{"compound": "ScMg2Ir", "space_group": "Cmcm", "method": "r2SCAN", "main component Vzz of the EFG tensor at Ir [×10²¹ V/m²]": 14.8, "quadrupole asymmetry parameter for iridium": 0.75, "Ir quadrupolar coupling magnitude [MHz]": 292, "max. NQR freq. (Ir) [MHz]": 159}
{"compound": "CaLaP", "space_group": "I4/mmm, #139", "method": "r2SCAN+rVV10", "main component Vzz of the EFG tensor at Ca [×10²¹ V/m²]": -1.29, "quadrupole asymmetry parameter for calcium": 0.22, "Ca quadrupolar coupling magnitude [MHz]": 1.27, "max. NQR freq. (Ca) [MHz]": 0.271, "main component Vzz of the EFG tensor at La [×10²¹ V/m²]": 2.41, "La quadrupolar coupling magnitude [MHz]": 12.0}
{"compound": "LuOs2Si2", "space_group": "I4/mmm, #139", "method": "r2SCAN", "main component Vzz of the EFG tensor at Os [×10²¹ V/m²]": 18.0, "quadrupole asymmetry parameter for osmium": 0.00}
{"compound": "Ca2PtZn", "space_group": "P21/m", "method": "r2SCAN", "main component Vzz of the EFG tensor at Pt [×10²¹ V/m²]": 12.5, "quadrupole asymmetry parameter for platinum": 0.70}
{"compound": "RbCu2AuS2", "space_group": "C2/m, #12", "method": "r2SCAN+rVV10", "main component Vzz of the EFG tensor at Au [×10²¹ V/m²]": -44.2, "quadrupole asymmetry parameter for gold": 0.07, "Au quadrupolar coupling magnitude [MHz]": 585, "max. NQR freq. (Au) [MHz]": 293}
{"compound": "ZrNi2Ir", "space_group": "P4/mmm", "method": "r2SCAN", "main component Vzz of the EFG tensor at Ir [×10²¹ V/m²]": -13.7, "quadrupole asymmetry parameter for iridium": 0.00, "Ir quadrupolar coupling magnitude [MHz]": 271, "max. NQR freq. (Ir) [MHz]": 135}
{"compound": "Ta3Au2", "space_group": "I4/mmm", "method": "r2SCAN", "main component Vzz of the EFG tensor at Au [×10²¹ V/m²]": -11.6, "quadrupole asymmetry parameter for gold": 0.00, "Au quadrupolar coupling magnitude [MHz]": 153, "max. NQR freq. (Au) [MHz]": 76.7}
{"compound": "CoPtIrO6", "space_group": "P-31c, #163", "method": "r2SCAN+U", "main component Vzz of the EFG tensor at Ir [×10²¹ V/m²]": 8.83, "quadrupole asymmetry parameter for iridium": 0.00}
{"compound": "CaLa2Au", "space_group": "Cmcm, #63", "method": "r2SCAN", "main component Vzz of the EFG tensor at Au [×10²¹ V/m²]": -13.6, "quadrupole asymmetry parameter for gold": 0.58, "Au quadrupolar coupling magnitude [MHz]": 180, "max. NQR freq. (Au) [MHz]": 94.7}
{"compound": "Y5AuIn4", "space_group": "P4/mmm, #123", "method": "r2SCAN", "main component Vzz of the EFG tensor at Au [×10²¹ V/m²]": 7.95, "quadrupole asymmetry parameter for gold": 0.00, "Au quadrupolar coupling magnitude [MHz]": 105, "max. NQR freq. (Au) [MHz]": 52.6}
{"compound": "BaPtZn4", "space_group": "Pmma, #51", "method": "r2SCAN", "main component Vzz of the EFG tensor at Pt [×10²¹ V/m²]": -15.2, "quadrupole asymmetry parameter for platinum": 0.87}
{"compound": "CeIrAl4Si2", "space_group": "P4/mmm, #123", "method": "r2SCAN", "main component Vzz of the EFG tensor at Ir [×10²¹ V/m²]": 10.2, "quadrupole asymmetry parameter for iridium": 0.26, "Ir quadrupolar coupling magnitude [MHz]": 202, "max. NQR freq. (Ir) [MHz]": 102}
{"compound": "Fe3RhAl4", "space_group": "P4/mmm", "method": "r2SCAN", "main component Vzz of the EFG tensor at Rh [×10²¹ V/m²]": 10.1, "quadrupole asymmetry parameter for rhodium": 0.00}
{"compound": "Ba2IrN", "space_group": "P4/mmm", "method": "r2SCAN+rVV10", "main component Vzz of the EFG tensor at Ir [×10²¹ V/m²]": -56.9, "quadrupole asymmetry parameter for iridium": 0.00}
{"compound": "BiAuS2", "space_group": "P2/c, #13", "method": "r2SCAN+rVV10", "main component Vzz of the EFG tensor at Au [×10²¹ V/m²]": -49.1, "quadrupole asymmetry parameter for gold": 0.19}
{"compound": "LaY2Mg3Rh2Pt", "space_group": "Amm2", "method": "r2SCAN", "main component Vzz of the EFG tensor at Pt [×10²¹ V/m²]": 9.88, "quadrupole asymmetry parameter for platinum": 0.22}
{"compound": "KPb2IrO6", "space_group": "Pnnm, #58", "method": "r2SCAN", "main component Vzz of the EFG tensor at Ir [×10²¹ V/m²]": -6.02, "quadrupole asymmetry parameter for iridium": 0.45, "Ir quadrupolar coupling magnitude [MHz]": 119, "max. NQR freq. (Ir) [MHz]": 61.4}
{"compound": "Ca2AuN", "space_group": "R-3m, #166", "method": "r2SCAN", "main component Vzz of the EFG tensor at Au [×10²¹ V/m²]": 16.1, "quadrupole asymmetry parameter for gold": 0.00}
{"compound": "Fe6NiPt12", "space_group": "R-3", "method": "r2SCAN", "main component Vzz of the EFG tensor at Ni [×10²¹ V/m²]": -1.20, "Ni quadrupolar coupling magnitude [MHz]": 4.71, "max. NQR freq. (Ni) [MHz]": 2.35}
{"compound": "LaAuGe", "space_group": "P-6m2, #187", "method": "r2SCAN", "main component Vzz of the EFG tensor at Au [×10²¹ V/m²]": 40.3, "quadrupole asymmetry parameter for gold": 0.00}
{"compound": "Ca4LaAg2", "space_group": "P21/m", "method": "r2SCAN", "main component Vzz of the EFG tensor at La [×10²¹ V/m²]": -5.30, "quadrupole asymmetry parameter for lanthanum": 0.29, "La quadrupolar coupling magnitude [MHz]": 26.4, "max. NQR freq. (La) [MHz]": 5.60}
{"compound": "PtAgAu2Sn6", "space_group": "P2_1/c, #14", "method": "r2SCAN", "main component Vzz of the EFG tensor at Pt [×10²¹ V/m²]": 9.54, "quadrupole asymmetry parameter for platinum": 0.10, "main component Vzz of the EFG tensor at Au [×10²¹ V/m²]": 14.6, "quadrupole asymmetry parameter for gold": 0.62}
{"compound": "Ba2PtAu6Bi", "space_group": "C2/m", "method": "r2SCAN", "main component Vzz of the EFG tensor at Pt [×10²¹ V/m²]": -17.6, "quadrupole asymmetry parameter for platinum": 0.33}
{"compound": "BaPt2ZnIn", "space_group": "I-4m2, #119", "method": "r2SCAN", "main component Vzz of the EFG tensor at Pt [×10²¹ V/m²]": -17.7, "quadrupole asymmetry parameter for platinum": 0.32}